An arsenic dopant on a selenium site in Cu1 Se2 Y1 (space group P2/m, #10) (defect on 2n (0.26, 0.5, 0.17), at its most favourable allowed chemical potentials) was studied in r²SCAN with HSE06 band edges (remark: further charges may be stable), where its E_form at the VBM (q = -1) equals 2.00 eV.
Within PBE0, N on O's site next to Y on Al's site in α-Al2O3 (space group R-3c) is found to have an Eb ((N_O–Y_Al)[+] from N_O[+] + Y_Al[0], positive means attraction) of 0.64 eV, an Eb ((N_O–Y_Al)[0] from N_O[0] + Y_Al[0], positive means attraction) of 0.11 eV and an Eb ((N_O–Y_Al)[-] from N_O[-] + Y_Al[0], positive means attraction) of -0.23 eV.
Within r²SCAN with HSE06 band edges, a boron dopant on a zirconium site in HZO (space group P21, #4) is found to have a (0/-) defect level above the top of the valence band of 1.30 eV and a (0/-) defect level below the bottom of the conduction band of 4.41 eV.
Pd5 Si1 Sn1(1 0 0) (space group P4/mmm, #123) (a half layer of Pd2Sn termination above Pd3Si) was studied in DFT (r2SCAN), where its mean of the two principal surface stresses (tension positive) equals 1.3 N/m.